Al5Ag3Se9 (P2_1/c) was studied in HSE06, where its computed band gap equals 2.52 eV.
VCu2Te2 (R-3m) (gap: own, wavelength: 193, period: 100, width: 30, height: 150) was studied in Meep, on r2SCAN+rVV10, where its wire-grid extinction ratio (ER) at λ = 193 nm equals 25.2 dB and its TM transmittance of the wire-grid polarizer at 193 nm equals 32 %.
Pd3Fe (P6_3/mmc) was studied in PBEsol, where its smallest principal value of the phonon-limited resistivity tensor at 300 K equals 4.05 uOhm cm, its mean spin polarization of the phonon-limited electrical conductivity equals 92 %, its magnitude of the mean phonon-limited current spin polarization equals 92 % and its maximum current spin polarization in any direction (electron–phonon scattering only) equals 92 %.
Within r2SCAN+rVV10, silicon arsenide (C2/m) (NSP calculation) is found to have a calculated density of 3.66 g cm⁻³ and a cohesive energy of the solid of 4.03 eV/atom.
Within r2SCAN, Mg2Si3O8 (C2/m) is found to have a calculated density of 3.69 g cm⁻³ and a cohesive energy of the solid of 6.02 eV/atom.
The (01-13) surface of trifluorosulfonium tetrafluoroborate (P3_1) was studied in r2SCAN+rVV10, where its surface energy equals 0.17 J m⁻².
Within r2SCAN, ordered Sc0.25Ga0.75N (P6_3mc) (temperature: 300) is found to have a lattice contribution to the thermal conductivity at 300 K, maximized over direction (Boltzmann equation, r2SCAN functional) of 62.11 W/m-K, a Tr(κL)/3 of the isotopically pure material at 300 K (BTE, r2SCAN functional) of 57.85 W/m-K, a relative weight of four-phonon processes in the scattering of heat-conducting phonons at 300 K (r2SCAN Boltzmann transport) of 3.1 %, a phonon MFP at 50% of cumulative κL at 300 K from the Boltzmann transport equation with r2SCAN of 226.0 nm, a BTE-calculated LTC along the a axis at 300 K using r2SCAN of 51.44 W/m-K and a lattice contribution to the thermal conductivity along b at 300 K (Boltzmann transport, r2SCAN meta-GGA) of 51.44 W/m-K.
PtPdSe2 (P4_2/m) was studied in r2SCAN, where its shear modulus equals 32 GPa and its E equals 87 GPa.
Within PBEsol, ordered Hf0.25Zr0.5Ti0.25Hg (P4/mmm) is found to have a net magnetization of 0.00 μB per atom.
InCdSrSbO6 (R3) was studied in HSE06, where its cell volume per atom equals 13.9 Å3/atom.
Within r2SCAN, Ca2WRe2O12 (C2/c) is found to have a calculated density of 5.65 g cm⁻³, a decomposition energy (negative if stable) of 27 meV per atom and a cohesive energy of the solid of 5.99 eV/atom.
Within r2SCAN, the (010) surface of Hf7TiO16 (P1) is found to have a surface energy of 1.36 J m⁻².
Within r2SCAN+rVV10, the (100) surface of HgTe2 (Pa-3) is found to have a surface energy of 0.20 J m⁻².
The (112) surface of Mo4ReSi3 (I4/mcm) was studied in r2SCAN, where its surface energy equals 2.52 J m⁻².
Mo2TaB3O12 (I4_1/amd) was studied in r2SCAN+U, where its calculated density equals 6.22 g cm⁻³ and its decomposition energy (negative if stable) equals 30 meV per atom.
Within HSE06+D3, Ca2TeBr2 (R3m) is found to have a net magnetization of 0.00 μB per atom.
Os3Sc3Ge2B (P-62m) was studied in r2SCAN, with independent particles, where its k_film(365 nm) equals 2.70 and its refractive index n of the film at 365 nm equals 3.79.
Within r2SCAN, BiLuS3 (Pnma) is found to have a net magnetization of 0.00 μB per atom.
YLu3C3 (R3c) (temperature: 600, bands: hse06, carriers: holes, doping: 19) was studied in strained cells' stresses (r2SCAN), where its longitudinal elastic constant supplied to AMSET equals 152 GPa.
The (105) surface of InCd3Hg3 (I4mm) was studied in r2SCAN, where its surface energy equals 0.43 J m⁻².
Within r2SCAN, NiNb2 (I4/mcm) is found to have a shear modulus of 65 GPa and an E of 177 GPa.
Within r2SCAN+U, CuMoO4 (C2/m) is found to have a max. atomic moment of 0.74 μB, a saturation magnetisation μ_0M_s of 0.00 T and an energy advantage of parallel spin alignment over the best alternative arrangement of -4 meV per magnetic atom.
The (100) surface of LaYB2O6 (P2_1/c) was studied in r2SCAN, where its surface energy equals 0.96 J m⁻².
Co5RbS8 (C2/m) was studied in r2SCAN, where its calculated density equals 4.62 g cm⁻³, its decomposition energy (negative if stable) equals 15 meV per atom and its cohesive energy of the solid equals 4.03 eV/atom.
CuAlTe2 (Pmc21) (carriers: electrons) was studied in full matrix elements in PBEsol, on HSE06's bands, where its μe from full e–ph matrix elements equals 530 cm² V⁻¹ s⁻¹.
Within r2SCAN+rVV10, In4TeSe2 (Pnnm) (remark: without scattering by electrons) is found to have a BTE-calculated LTC along the a axis at 300 K using r2SCAN of 0.44 W/m-K, a lattice contribution to the thermal conductivity along b at 300 K (Boltzmann transport, r2SCAN meta-GGA) of 0.59 W/m-K, a c-axis phonon thermal conductivity κph at T = 300 K (Boltzmann transport equation, r²SCAN meta-GGA) of 1.07 W/m-K, a Tr(κL)/3 of the isotopically pure material at 300 K (BTE, r2SCAN functional) of 0.70 W/m-K and a lattice contribution to the thermal conductivity at 300 K, maximized over direction (Boltzmann equation, r2SCAN functional) of 1.07 W/m-K.
Within r2SCAN, La2BeSiO6 (C2) is found to have a net magnetization of 0.00 μB per atom.
Within r2SCAN, Ba2C12HF (P-6m2) is found to have a net magnetization of 0.00 μB per atom.
In the lab, BiFeO3 (R3c) shows an ordered moment of 3.8 μB (for Fe, approximate) and a saturation magnetisation of 0.0146 T (nanostructure, 300 K, weak ferromagnetism, nanocrystalline film, from hysteresis loop). BFO (Pna2_1) was studied in r2SCAN+U, where its max. atomic moment equals 3.76 μB, its saturation magnetisation μ_0M_s equals 0.00 T and its energy advantage of parallel spin alignment over the best alternative arrangement equals -154.9 meV per magnetic atom.
TaAuO3 (R3c) was studied in r2SCAN+rVV10, where its cell volume per atom equals 12.1 Å3/atom.
Zn5Be3Te8 (P-4) was studied in HSE06, where its E_f equals -0.56 eV/atom.
Within r2SCAN, Rb2W3O12Se (P6_3) is found to have a cell volume per atom of 15.5 Å3/atom.